Calculated properties

Task: estimate the rVV10 result for triclinic C12H12Cl12 (P-1) (remark: doubtful).
Answer: mean electron effective mass 1.75 electron masses

Q: What does DFT (r2SCAN) give for tetragonal lanthanum ruthenium manganese silicide LaRuMnSi2 (I-4m2)?
A: The density of states within about 0.2 eV of the Fermi level is 0.323 states/eV per atom, the spin polarisation near the Fermi level is 28.25 %, the shear modulus (Hill average) is 78.09 GPa, the Young's modulus (Hill average) is 192.6 GPa, the elastic constant C11 is 221.1 GPa and the elastic constant C12 is 82.80 GPa.

Q: What does hybrid DFT (HSE06) give for triclinic Mg4Sn3GeAs8 (P1)?
A: The calculated band gap is 1.38 eV.

Q: What does hybrid DFT (HSE06) give for trigonal sodium lithium zinc oxide NaLiZnO2 (P3m1) ([0001] axis strained uniaxially by -2.4%)?
A: The lattice constant a is 3.301 Å, the lattice constant c is 5.681 Å, the density is 3.943 g/cm³, the mean distance to the nearest neighbour is 2.044 Å, the shortest distance from O to its first shell of neighbours is 1.928 Å and the longest distance from O to its first shell of neighbours is 2.014 Å.

Q: What does DFT-LDA give for rhombohedral Hf2MnNi3 intermetallic (R-3m) (parallel spins)?
A: The density of states within about 0.4 eV of the Fermi level is 0.981 states/eV per atom, the spin polarisation near the Fermi level is -19.62 % and the largest spin moment on one atom is 1.726 μB.

Task: estimate the HISS result for monoclinic Zn4S2SeTe (Pm) (under biaxial strain of -2.4% in the (001) plane, other dimensions fixed).
Answer: calculated band gap 2.07 eV

Task: estimate the DFT (r2SCAN) result for cubic rubidium uranium bromide Rb2UBr6 (Fm-3m).
Answer: net magnetic moment 0.22 μB per atom

Task: estimate the r2SCAN+D3(BJ) result for C16H8N2 (P-1) (at 4 GPa).
Answer: calculated band gap 1.18 eV

Task: estimate the DFT-LDA result for tetragonal hafnium zirconium titanium phosphide Hf6ZrTiP2 (P4/mmm).
Answer: calculated band gap 0.00 eV

Task: estimate the MACE-MPA-0 (machine-learned potential) result for orthorhombic ordered PbSe0.75Te0.25 (Pmmm).
Answer: energy relative to the Imm2 order -3.680 meV/atom

Q: What does RPA@r2SCAN give for MgSnZn2O4 (P2/m)?
A: The formation energy is -1.61 eV per atom.

Task: estimate the DFT (r2SCAN) result for orthorhombic strontium palladium germanide SrPd5Ge2 (Immm) (at 3 gigapascals).
Answer: lattice constant a 3.938 Å, lattice constant b 7.152 Å, lattice constant c 9.930 Å, density 9.085 g/cm³, mean distance to the nearest neighbour 2.528 Å and shortest distance from Pd to its first shell of neighbours 2.422 Å

Q: What does DFT (r2SCAN) give for trigonal AsInPbCl6 (P312) (remark: doubtful)?
A: The mean electron effective mass is 0.78 electron masses.

Task: estimate the DFT (PBEsol) result for TaAlGe (I4mm) (on the lattice of WAlGe).
Answer: density of states within about 0.2 eV of the Fermi level 0.772 states/eV per atom and mean Fermi velocity 3.721 10⁵ m/s

Task: estimate the DFT (r2SCAN) result for Cs2ReF6 (P-3m1) (+0.75% biaxial strain in the (0001) plane).
Answer: calculated band gap 2.62 eV

Q: What does SOGGA give for monoclinic Ge4Sn4S2Te5Se (P2/m) (+1.5% (001) biaxial strain)?
A: The energy relative to the unstrained cell is 2.717 meV/atom and the mean in-plane stress, positive in tension is 1.188 GPa.

Q: What does MACE-MPA-0 (machine-learned potential) give for Hf4Fe3Rh (P4/mmm)?
A: The elastic constant C44 is 64.50 GPa, the Poisson's ratio (Hill average) is 0.300, the longitudinal speed of sound in a polycrystal is 4.288 km/s, the transverse speed of sound in a polycrystal is 2.293 km/s and the elastic Debye temperature is 303.3 K.

Q: What does SevenNet-l3i5 (machine-learned potential) give for trigonal scandium oxide Sc6O (P-31m)?
A: The elastic constant C44 is 40.22 GPa, the Poisson's ratio (Hill average) is 0.363, the longitudinal speed of sound in a polycrystal is 7.589 km/s, the transverse speed of sound in a polycrystal is 3.523 km/s and the elastic Debye temperature is 433.2 K.

Task: estimate the WC result for Ag3Cu4 (I4/mmm) (-3% biaxial strain in the (001) plane).
Answer: density of states within about 0.2 eV of the Fermi level 0.299 states/eV per atom

Q: What does BEEF-vdW give for tetragonal calcium nickel aluminum arsenide CaNi2AlAs (I-4m2)?
A: The volume is 17.0 Å³ per atom.

Q: What does hybrid DFT (HSE06) give for rutile vanadium dioxide (P42/mnm) (+2.4% strain along [110], no Poisson relaxation)?
A: The largest spin moment on one atom is 1.031 μB.

Q: What does revM06 give for Cs2TlAlCl6 (Fm-3m) (on the lattice of Cs2TlRhCl6)?
A: The calculated smallest direct gap is 6.805 eV.

Task: estimate the r2SCAN+D3(BJ) result for orthorhombic hafnium titanium oxide Hf2TiO5 (Cmc21) (at 8 gigapascals) (remark: doubtful: the cells may differ in a second way, such as a distortion that only some of them made, so their differences needn't come from the stated change).
Answer: net magnetic moment 0.25 μB per atom

Q: What does GW (G0W0 from HSE06) give for BaPbCl4 (P4/mmm)?
A: The calculated smallest direct gap is 5.670 eV.